DFT results

Task: estimate the HSE06+D3(BJ) result for Sb₄Se₄BrCl₃ in P3m1 (-1.2% uniaxial strain parallel to [11̄00]).
Answer: calculated minimum direct band gap 1.458 eV